NbAu2 (P6/mmm), at 300 K
functional: r2SCAN
remark: These force constants put the top of the spectrum at 198 cm⁻¹, where frozen waves give 189, so the fit is doubtful; metallic, and in good metals electrons carry most of the heat; the lattice part leaves out scattering by electrons, so may be too high
electronic thermal conductivity by Wiedemann Franz at 300 K (PBEsol + spin-orbit coupling): 53 W/(m K)
lattice thermal conductivity: 12 W/(m K)
isotopically pure lattice thermal conductivity: 12 W/(m K)
lattice thermal conductivity in 100 nm grains: 9.0 W/(m K)
lattice thermal diffusivity: 5.0 mm²/s
isochoric heat capacity: 2.32 MJ/(m³ K)
heat capacity weighted anharmonic linewidth percent of frequency: 1.2